DFT results

Calculations on the elementary step CH3N(CH2)CH2* → CH3NCH2* + CH2* over Al/Cu-terminated CuAl2(101) (θ phase) with optB88-vdW//rev-vdW-DF2 (remark: not checked against measurements) yield a reaction energy E_rxn, non-interacting separate adsorbates of -0.35 eV.
Calculations on Se on O's site in monoclinic ZrO2 in P21/c (on the O site with 4 Zr neighbours at a mean 2.21 Å, net spin 0 μB at charge +6 and 1 μB at charge +5, in a metastable form at charge +6) with DFT-r2SCAN (remark: it has rearranged away from the named sites; one charge is never the lowest (negative U); an unsure charge correction; such energies were too low in their lab check) yield a vertical PL energy, conduction band electron captured by the defect at q = +6 of 1.21 eV.
With RPBE//r2SCAN+rVV10, we obtain for the etch step (*O)3SiF + CH3F(g) → (*O)2SiF2 + *OCH3 (CH3F breaking the Si-O back bond) on SiO2 (amorphous, F coverage 4.1 nm⁻²) (Si center, neighbors before reaction F (1.56 Å), O (1.61 Å), O (1.62 Å) and O (1.64 Å), scission of the 1.61 Å bond, 1.45 nm² cell) (remark: not checked against measurements; one patch of a glass that a learned potential made; one site of one small amorphous model; the surface is metastable, as it has a lower form) an energy of adsorption before reaction (negative = favourable) of 0.21 eV and a reaction energy from separated reactants to product at the most favorable site found of -1.08 eV.
With rev-vdW-DF2//r2SCAN+rVV10, we obtain for hexafluorobutadiene adsorbed on GaN(0001), with NH2 on three in four of the top Ga atoms and NH3 on the rest (coverage 0.95 per nm², reacted: split into C4H2NF5 (with NH2 from the surface, unbound) and F (on Ga), 1 C-F bond opened) (remark: not checked against measurements; the slab has an unscreened polarization field; other products may be lower) an E_ads for reactive adsorption from the gas phase (negative if exothermic) of -2.25 eV.
Calculations on the reactant complex of the gas-phase ligand exchange SiH3N(CH3)2 + In(CH3)3 → SiH2(CH3)(N(CH3)2) + InH(CH3)2 (singlet state) with PW6B95-D3(BJ)//ωB97X-D3(BJ) (remark: not checked against measurements) yield a ΔH(298 K) relative to separated reactants of -54.5 kJ mol⁻¹.
With PBEsol on HSE06 geometries, we obtain for a Hg(Ge) center in argutite (GeO2) (charge 0, spin 1, about D2h symmetry, nucleus: Ge with 6 O at 1.84 to 1.93 Å, 2.95 Å from the atom with the most spin, mean of 2 alike) (remark: the isotropic part lacks core polarization) an isotropic component of the germanium-73 hyperfine tensor of 4.45 MHz and an anisotropic ⁷³Ge hyperfine coupling constant b (A∥ = a + 2b) of -0.10 MHz.
Calculations on the (N(O) + N(O)) complex in A-La2O3 (charge -1, spin 1/2, on the O site with 6 La at a mean 2.73 Å and the O site with 4 La at a mean 2.39 Å, about Cs symmetry, nucleus: N with 4 La at 2.34 to 2.39 Å, part of the defect, 3.12 Å from the atom with the most spin) with r2SCAN on HSE06 geometries (remark: this charge is never the stable one; in a test radical the isotropic part was over 25% off the all-electron value) yield an a_iso(¹⁴N) of 4.80 MHz and a dipolar hyperfine coupling T of ¹⁴N (A∥ = A_iso + 2T) of 3.49 MHz.
Calculations on the (Vac(N) + O(N)) complex in c-BN (at the global minimum of its migration energy profile) with DFT-PBEsol (remark: the pair may not be bound; a rival form or path lies close; not checked against measurements) yield a relaxation volume for q = +2, E_F at the VBM of 0.0 Å3 and a relaxation volume ΔV_rel of the +2 charge state, Fermi energy at the conduction band edge of 0.9 Å3.